- SrCu2 (space group P6/mmm): SevenNet-0 (machine-learned potential) (remark: without LO-TO splitting) maximum zone-center phonon frequency (no LO-TO splitting) 170 cm^-1
- Ba4N2HI (space group R-3m): AM05 (remark: without LO-TO splitting) maximum zone-center phonon frequency (no LO-TO splitting) 680 cm^-1
- ordered Ge0.5Si5.5C (space group R3m): r2SCAN (remark: without LO-TO splitting) maximum zone-center phonon frequency (no LO-TO splitting) 738 cm^-1
- Mn2Al (space group I4/mcm): PBEsol (remark: not the ground state; doubtful; without LO-TO splitting) maximum zone-center phonon frequency (no LO-TO splitting) 611 cm^-1
- RbPBr6 (space group C2/m): PET-MAD-S 1.6 (machine-learned potential) (remark: doubtful: it relaxed to a cell whose proportions differ from the given one's by over 8%; without LO-TO splitting) maximum zone-center phonon frequency (no LO-TO splitting) 356 cm^-1
- CsIrSe2 (space group P-3m1), constrained to the CsIrS2 lattice: HSE06 (remark: without LO-TO splitting) maximum zone-center phonon frequency (no LO-TO splitting) 256 cm^-1
- Ag3NiAl4 (space group P4/mmm): HSE06 (remark: without LO-TO splitting) maximum zone-center phonon frequency (no LO-TO splitting) 333 cm^-1
- LuZr3In2 (space group P-3m1), on the lattice of HfZr3In2: PET-OMat-S (machine-learned potential) (remark: without LO-TO splitting) maximum zone-center phonon frequency (no LO-TO splitting) 196 cm^-1
- Al2S3 (space group C2/m), (001)-plane biaxial strain: -3%: r2SCAN+D3(BJ) (remark: without LO-TO splitting) maximum zone-center phonon frequency (no LO-TO splitting) 575 cm^-1
- ordered Na0.5Li0.5SnF3 (space group R3): HSE06 (remark: without LO-TO splitting) maximum zone-center phonon frequency (no LO-TO splitting) 467 cm^-1
- ordered TiRh2Si0.5Ge0.5 (space group Cmmm), (001)-plane biaxial strain: -0.75%: PET-OMat-S (machine-learned potential) (remark: without LO-TO splitting) maximum zone-center phonon frequency (no LO-TO splitting) 350 cm^-1
- LuGeBi (space group Cmcm): PBEsol (remark: without LO-TO splitting) maximum zone-center phonon frequency (no LO-TO splitting) 173 cm^-1
- AuCu (space group Pm-3m): r2SCAN (remark: without LO-TO splitting) maximum zone-center phonon frequency (no LO-TO splitting) 177 cm^-1
- AlTaO4 (space group F-43m), constrained to the AlVO4 lattice: PET-OMAD-S (machine-learned potential) (remark: without LO-TO splitting) maximum zone-center phonon frequency (no LO-TO splitting) 1246 cm^-1
- Pt8NiPd (space group P4/m), (001)-plane biaxial strain: +0.8%: EAM (force field) (remark: without LO-TO splitting) maximum zone-center phonon frequency (no LO-TO splitting) 192 cm^-1
- Ga3InP3Sb (space group Amm2): PBEsol (remark: without LO-TO splitting) maximum zone-center phonon frequency (no LO-TO splitting) 347 cm^-1